DFT results

formula  symmetry  theory  result  observed
monoclinic Re3K2S6  C2/c, no. 15  r²SCAN+rVV10  ΔEf -0.9 eV per atom  -
rhombohedral Sr7CaZr8B16O48  R-3, no. 148  r²SCAN0  volume per atom 12 Å3/atom  -
hexagonal AuSrAs  P63/mmc, no. 194  r²SCAN+rVV10  magnetization M 0.0 Bohr magnetons per atom  -
monoclinic Sr2Si5N8  Cc, no. 9  HSE06  calculated band gap Eg 4.5 eV  Sr2Si5N8 (Pmn21): optical gap = 4.4 eV (approximate, reflection spectrum)